Computed values

crystal, symmetry, system, theory, remark, result, expt.
coesite (SiO2), -, "Se_O (site 2 of 5), 1 in every 16 substituted", DFT (r2SCAN), -, calculated widest band gap in the vicinity of the Fermi level 4.459 eV; calculated gap between the highest occupied and lowest unoccupied levels 4.459 eV, "undoped SiO2 (amorphous, fused silica): band gap = 9.0 eV (298 K)"
HfGeO4, I41/a, "La_Hf, 1 in every 4 substituted", r2SCAN+D3(BJ)-ATM, -, calculated widest band gap in the vicinity of the Fermi level 4.581 eV; calculated gap between the highest occupied and lowest unoccupied levels 0.000 eV, -
ZnBi2O6 (zinc bismuth oxide), P-31m, "neutral V_O, 27-atom supercell", HISS, -, calculated widest band gap in the vicinity of the Fermi level 1.633 eV; calculated gap between the highest occupied and lowest unoccupied levels 1.633 eV, "ZnBi2O6 (P42/mnm): band gap = 1.8 eV (approximate, n-type conducting)"
Al4TiGeO10, Amm2, "neutral Ti_Al (site 2 of 2), 48-atom supercell", DD-r2SCANH, doubtful, calculated widest band gap in the vicinity of the Fermi level 3.248 eV, -
4H-Ge, P63/mmc, -, hybrid DFT (HSE06), -, calculated widest band gap in the vicinity of the Fermi level 0.689 eV; calculated gap between the highest occupied and lowest unoccupied levels 0.689 eV, -
MgZn7S4Se4, P1, -, M06-2X, -, calculated widest band gap in the vicinity of the Fermi level 5.501 eV; calculated gap between the highest occupied and lowest unoccupied levels 5.501 eV, -
RbLiCl2, P4/nmm, -, hybrid DFT (HSE06), -, calculated widest band gap in the vicinity of the Fermi level 6.236 eV; calculated gap between the highest occupied and lowest unoccupied levels 6.236 eV, -
MgGeNb2O8, Cm, "Mo_Nb (site 2 of 2), 1 in every 8 substituted", hybrid DFT (HSE06), doubtful, calculated widest band gap in the vicinity of the Fermi level 2.645 eV, -
MgCd2S2Te, P3m1, "neutral V_Te, 24-atom supercell", hybrid DFT (HSE06), -, calculated widest band gap in the vicinity of the Fermi level 1.572 eV; calculated gap between the highest occupied and lowest unoccupied levels 1.572 eV, -
SnGeTe2, -, 2D sheet, hybrid DFT (HSE06), -, calculated widest band gap in the vicinity of the Fermi level 1.273 eV; calculated gap between the highest occupied and lowest unoccupied levels 1.273 eV, -
CdC2O4, P21/c, "Ge_C, 1 in every 8 substituted", hybrid DFT (HSE06), -, calculated widest band gap in the vicinity of the Fermi level 4.531 eV; calculated gap between the highest occupied and lowest unoccupied levels 4.531 eV, -
ScIn2GaN4, R3m, -, hybrid DFT (HSE06), -, calculated widest band gap in the vicinity of the Fermi level 2.344 eV; calculated gap between the highest occupied and lowest unoccupied levels 2.344 eV, -
Cu2CdSnSeTe3, Cm, "P substituting for Te (site 2 of 2), 16.7% P", hybrid DFT (HSE06), -, calculated widest band gap in the vicinity of the Fermi level 0.522 eV; calculated gap between the highest occupied and lowest unoccupied levels 0.000 eV, -
La2W3O12 (lanthanum tungsten oxide), C2/c, -, HISS, -, calculated widest band gap in the vicinity of the Fermi level 6.192 eV; calculated gap between the highest occupied and lowest unoccupied levels 6.192 eV, -
Ti2Pd2InSb, Fdd2, -, N12, -, calculated widest band gap in the vicinity of the Fermi level 0.400 eV; calculated gap between the highest occupied and lowest unoccupied levels 0.400 eV, -
wolframite-type ScTaO4, P2/c, "Pt substituting for Sc, 25% Pt", hybrid DFT (HSE06), -, calculated widest band gap in the vicinity of the Fermi level 1.413 eV; calculated gap between the highest occupied and lowest unoccupied levels 1.413 eV; total spin moment per cell 1 Bohr magnetons; maximum local spin moment 0.591 Bohr magnetons, -